Computed values

Formula & Space group & System & Method & Relative change in volume ΔV/V$_{0}$ [%] \\
\hline
ThCr2Si2-type KNi$_{2}$Se$_{2}$ & No. 139 & under an applied pressure of 4.5 GPa & DFT-PBE & -8.899 \\